First-principles data

Q: What does r2SCAN meta-GGA give for an In atom (bonded to 6 O; 3.48 Å from the defect) at interstitial H (charge +1; as a hydroxyl; nearest metals Zn at 2.5 Å, In at 2.5 Å, In at 2.8 Å, In at 2.9 Å and Ga at 2.9 Å) in amorphous indium gallium zinc oxide with an atomic ratio of In:Ga:Zn = 3:1:2 (remark: such values missed their lab check, which had only other elements; a learned potential made the glass)?
A: The ¹¹⁵In nuclear quadrupole coupling constant (C_Q) is 99 MHz and the η_Q is 0.83.

Q: What does HSE06 on r²SCAN geometries give for an In atom (bonded to 6 O; 3.36 Å from the defect) at an O vacancy holding two H (charge +2; as one H on metal and a hydroxyl; the missing O was bonded to 1 In and 2 Ga; nearest metals Ga at 1.9 Å, Ga at 2.2 Å, In at 2.8 Å, In at 3.4 Å and In at 3.5 Å) in amorphous indium gallium zinc oxide with an atomic ratio of In:Ga:Zn = 3:1:1 (remark: such values missed their lab check, which had only other elements; a learned potential made the glass)?
A: The ¹¹⁵In nuclear quadrupole coupling constant (C_Q) is 165 MHz.

Task: estimate the HSE06 on r²SCAN geometries result for an In atom (bonded to 5 O; 2.93 Å from the defect) at interstitial H (charge -1; as a hydroxyl; nearest metals Ga at 2.4 Å, Ga at 2.5 Å, Ga at 2.5 Å, In at 2.9 Å and Ga at 3.2 Å) in amorphous In-Ga oxide (In:Ga = 1:2) (remark: such values missed their lab check, which had only other elements; a learned potential made the glass; metals trap two of the electrons, and in HSE06 such forms are almost never as stable as charge +1).
Answer: ¹¹⁵In nuclear quadrupole coupling constant (C_Q) 375 MHz

Task: estimate the LAK on r²SCAN geometries result for an In atom (bonded to 5 O at 2.10 to 2.21 Å) in amorphous indium gallium zinc oxide with an atomic ratio of In:Ga:Zn = 4:1:1 (undefected host, quenched structure no. 5) (remark: such values missed their lab check, which had only other elements; a learned potential made the glass).
Answer: ¹¹⁵In nuclear quadrupole coupling constant (C_Q) 162 MHz

Task: estimate the LAK on r²SCAN geometries result for an In atom (bonded to 5 O at 2.04 to 2.18 Å) in amorphous In-Zn mixed oxide with a molar In-to-Zn ratio of 1:2 (undefected host, quenched structure no. 4) (remark: such values missed their lab check, which had only other elements; a learned potential made the glass).
Answer: ¹¹⁵In nuclear quadrupole coupling constant (C_Q) 119 MHz

Task: estimate the HSE06 on r²SCAN geometries result for an In atom (bonded to 6 O; 2.86 Å from the defect) at an O vacancy (charge 0; the missing O was bonded to 1 In and 2 Ga; nearest metals In at 1.6 Å, Ga at 1.8 Å, Ga at 2.1 Å, In at 2.9 Å and In at 3.6 Å) in amorphous In-Ga-Zn oxide (In:Ga:Zn = 2:3:1) (remark: such values missed their lab check, which had only other elements; a learned potential made the glass; the sign means little, as η is near 1).
Answer: ¹¹⁵In nuclear quadrupole coupling constant (C_Q) -61 MHz

Task: estimate the LAK on r²SCAN geometries result for an In atom (bonded to 4 O; 3.14 Å from the defect) at an O vacancy with one H 2.1 Å away (charge -1; as H on metal; the missing O was bonded to 2 Ga and 1 Zn; the metals nearest to the vacant site are Ga at 1.4 Å, Ga at 1.4 Å, Zn at 1.9 Å, Ga at 3.8 Å and In at 3.8 Å) in a-InGaZnO4 (low density, 5.24 g/cc) (remark: such values missed their lab check, which had only other elements; a learned potential made the glass; metals trap two of the electrons, and in HSE06 such forms are almost never as stable as charge +1).
Answer: ¹¹⁵In nuclear quadrupole coupling constant (C_Q) 224 MHz

Q: What does LAK on r²SCAN geometries give for an In atom (bonded to 6 O; 2.63 Å from the defect) at interstitial H (charge +1; as a hydroxyl; nearest metals In at 2.6 Å, In at 2.6 Å, In at 2.6 Å, In at 2.7 Å and In at 2.8 Å) in non-crystalline In2O3 (remark: such values missed their lab check, which had only other elements; a learned potential made the glass)?
A: The ¹¹⁵In nuclear quadrupole coupling constant (C_Q) is -139 MHz.

Task: estimate the LAK on r²SCAN geometries result for an In atom (bonded to 6 O; 3.70 Å from the defect) at an O vacancy with one H 2.5 Å away (charge -1; as H on metal; the missing O was bonded to 3 In and 1 Ga; the metals nearest to the vacant site are Ga at 1.6 Å, In at 2.1 Å, In at 2.2 Å, In at 2.4 Å and In at 3.6 Å) in amorphous indium gallium zinc oxide with an atomic ratio of In:Ga:Zn = 10:1:1 (remark: such values missed their lab check, which had only other elements; a learned potential made the glass; the structure isn't a minimum in HSE06; metals trap two of the electrons, and in HSE06 such forms are almost never as stable as charge +1).
Answer: ¹¹⁵In nuclear quadrupole coupling constant (C_Q) -219 MHz

Task: estimate the LAK on r²SCAN geometries result for an In atom (bonded to 5 O and 1 H; to 5 O without the defect; 2.01 Å from the defect) at interstitial H (charge -1; as H on metal; nearest metals Zn at 1.6 Å, Zn at 1.9 Å, In at 2.0 Å, Zn at 2.2 Å and In at 3.4 Å) in amorphous indium gallium zinc oxide with an atomic ratio of In:Ga:Zn = 5:1:6 (remark: such values missed their lab check, which had only other elements; a learned potential made the glass; usually not the lowest form at this charge).
Answer: ¹¹⁵In nuclear quadrupole coupling constant (C_Q) 172 MHz

Q: What does HSE06 on r²SCAN geometries give for an In atom (bonded to 5 O; 3.56 Å from the defect) at interstitial H (charge +1; as a hydroxyl; nearest metals In at 2.4 Å, In at 2.6 Å, In at 2.6 Å, In at 2.8 Å and In at 2.9 Å) in amorphous In-Ga mixed oxide with a molar In-to-Ga ratio of 3:1 (remark: such values missed their lab check, which had only other elements; a learned potential made the glass)?
A: The ¹¹⁵In nuclear quadrupole coupling constant (C_Q) is -270 MHz.

Task: estimate the LAK on r²SCAN geometries result for an In atom (bonded to 5 O and 1 H; to 5 O without the defect; 1.94 Å from the defect) at interstitial H (charge -1; as H on metal; nearest metals In at 1.9 Å, In at 1.9 Å, In at 2.3 Å, In at 3.0 Å and Zn at 3.6 Å) in amorphous In-Zn mixed oxide with a molar In-to-Zn ratio of 5:1 (remark: such values missed their lab check, which had only other elements; a learned potential made the glass; usually not the lowest form at this charge; the sign means little, as η is near 1).
Answer: ¹¹⁵In nuclear quadrupole coupling constant (C_Q) -189 MHz

Q: What does r²SCAN with semicore states give for an In atom (bonded to 6 O at 2.10 to 2.52 Å) in amorphous indium gallium zinc oxide with an atomic ratio of In:Ga:Zn = 3:2:1 (undefected host, quenched structure no. 7) (remark: such values missed their lab check, which had only other elements; a learned potential made the glass; the sign means little, as η is near 1)?
A: The ¹¹⁵In nuclear quadrupole coupling constant (C_Q) is -221 MHz.

Task: estimate the HSE06 on r²SCAN geometries result for an In atom (bonded to 5 O; 3.43 Å from the defect) at interstitial H (charge +1; as a hydroxyl; nearest metals Zn at 2.5 Å, Zn at 2.5 Å, In at 2.7 Å, In at 3.0 Å and In at 3.0 Å) in amorphous In-Zn mixed oxide with a molar In-to-Zn ratio of 1:1 (remark: such values missed their lab check, which had only other elements; a learned potential made the glass).
Answer: ¹¹⁵In nuclear quadrupole coupling constant (C_Q) -132 MHz

Q: What does r²SCAN with semicore states give for an In atom (bonded to 6 O at 2.06 to 2.34 Å) in amorphous In-Ga mixed oxide with a molar In-to-Ga ratio of 2:1 (undefected host, quenched structure no. 7) (remark: such values missed their lab check, which had only other elements; a learned potential made the glass)?
A: The ¹¹⁵In nuclear quadrupole coupling constant (C_Q) is -331 MHz.

Task: estimate the r2SCAN meta-GGA result for an In atom (bonded to 6 O; 3.89 Å from the defect) at an O vacancy holding two H (charge 0; as two H on metals; the missing O was bonded to 3 In and 1 Zn; nearest metals In at 2.0 Å, Zn at 2.1 Å, In at 2.2 Å, In at 2.3 Å and Zn at 3.6 Å) in amorphous indium gallium zinc oxide with an atomic ratio of In:Ga:Zn = 2:1:2 (remark: such values missed their lab check, which had only other elements; a learned potential made the glass).
Answer: ¹¹⁵In nuclear quadrupole coupling constant (C_Q) -312 MHz and η_Q 0.46